DFT results

| Formula | Space group | Case | Functional | Remark | Result |
|---|---|---|---|---|---|
| cubic perovskite SrSiO3 | - | H_O, 1/24 substitution | MS1 | - | total spin moment ms of the cell 1 Bohr magnetons; maximum site-projected spin moment 0.256 Bohr magnetons |
| tetragonal Mg3BN3 | P4/mmm, No. 123 | neutral V_B, supercell of 56 atoms | PBEsol | - | total spin moment ms of the cell 3 Bohr magnetons; maximum site-projected spin moment 0.372 Bohr magnetons |
| orthorhombic La3InO6 | Cmc21, No. 36 | P_O (site 4 of 4), 1/24 substitution | r2SCAN | - | total spin moment ms of the cell 1 Bohr magnetons; maximum site-projected spin moment 0.501 Bohr magnetons |
| cubic Ba2ZrPdO6 | Fm-3m, No. 225 | Ta_Zr, 1/4 substitution | SCAN+rVV10 | - | total spin moment ms of the cell 1 Bohr magnetons; maximum site-projected spin moment 0.266 Bohr magnetons |
| orthorhombic MoSTe | Pnma, No. 62 | N_S, 1/8 substitution | optB86b-vdW | doubtful | total spin moment ms of the cell 0.313 Bohr magnetons; maximum site-projected spin moment 0.056 Bohr magnetons |
| monoclinic Rb2CN2 | C2/m, No. 12 | B_C, 1/7 substitution | r2SCAN | - | total spin moment ms of the cell 1 Bohr magnetons; maximum site-projected spin moment 0.280 Bohr magnetons |
| kyanite (Al2SiO5) | P-1, No. 2 | Mn_Al (site 4 of 4), 1/8 substitution | r2SCAN | - | total spin moment ms of the cell 4 Bohr magnetons; maximum site-projected spin moment 3.444 Bohr magnetons |
| monoclinic RbHS | P21/m, No. 11 | neutral V_H, supercell of 36 atoms | r2SCAN | - | total spin moment ms of the cell 0.999 Bohr magnetons |
| InSbCl6 | P312 | neutral Cl vacancy, 24-atom cell | vdW-DF-C09 | - | total spin moment ms of the cell 1 Bohr magnetons; maximum site-projected spin moment 0.425 Bohr magnetons |
| triclinic Na4NiTeO6 | P-1, No. 2 | neutral V_O (site 3 of 6), supercell of 48 atoms | PBEsol | - | total spin moment ms of the cell 8 Bohr magnetons; maximum site-projected spin moment 1.544 Bohr magnetons |
| trigonal MgBeZn2Te4 | P3m1, No. 156 | Sb_Zn (site 1 of 2), 1/8 substitution | r2SCAN+D3(BJ)-ATM | - | total spin moment ms of the cell 1 Bohr magnetons; maximum site-projected spin moment 0.364 Bohr magnetons |
| Rb2GeAs2 | Ibam | neutral Rb vacancy, 30-atom cell | DD-r2SCANH | - | total spin moment ms of the cell 1 Bohr magnetons; maximum site-projected spin moment 0.135 Bohr magnetons |
| Ba3CaRh2O9 | P-3m1 | C substituting for O (next to 1 Rh), 1 in 18 | HSE06 | - | total spin moment ms of the cell 6 Bohr magnetons; maximum site-projected spin moment 1.054 Bohr magnetons |
| rhombohedral Ge2Bi2Te5 | R3m, No. 160 | Al_Ge (site 2 of 2), 1/8 substitution | r2SCAN | - | total spin moment ms of the cell 0.967 Bohr magnetons; maximum site-projected spin moment 0.166 Bohr magnetons |
| K2FeGeTe4 | I-42m | Ag substituting for Fe, 1 in 4 | r2SCAN | - | total spin moment ms of the cell 13 Bohr magnetons; maximum site-projected spin moment 3.612 Bohr magnetons |
| tetragonal ordered AgCl0.5Br0.5 | I-42d, No. 122 | S_Cl, 1/8 substitution | HSE06 | doubtful | total spin moment ms of the cell 1 Bohr magnetons; maximum site-projected spin moment 0.295 Bohr magnetons |